Computed values

crystal  symmetry  lab value  method  ΔHf [eV atom⁻¹]
Ba7SrTi8O24  I4mm  -  r²SCAN+U  -3.41
brucite-type iron dihydroxide  -  formation enthalpy = -568.19 kJ/mol (298 K)  HSE06+D3  -1.31
Ti10Si3As3  P-62m, No. 189  -  r²SCAN  -0.89
CoLa2CaO6  P2_1/c, No. 14  -  r²SCAN+rVV10  -2.88
Mn3CrP4  Pm, No. 6  -  r²SCAN  -0.55
OsMg2H4  Cmcm, No. 63  -  r²SCAN+rVV10  -0.35
KCuSe2  Pmmm  -  r²SCAN+rVV10  -0.65
Ni2CoLa8  Pbcm, No. 57  -  r²SCAN  -0.13
IrFe3Sc2  R-3m, No. 166  -  r²SCAN  -0.48
Sr4Hf3O10  Cmce  -  r²SCANh  -3.40
Cu6La5  Cmmm, No. 65  -  r²SCAN  -0.15
ZnK2Te2  P-4m2, No. 115  -  r²SCAN+rVV10  -0.93
Sn4Fe3  C2/m, No. 12  -  r²SCAN  0.12
In2As2Te5  P-3m1  -  vdW-DF-cx  -0.10
RuScSr2O6  P-1, No. 2  -  r²SCAN  -2.77
Y2GeTe  R-3m, No. 166  -  r²SCAN  -1.42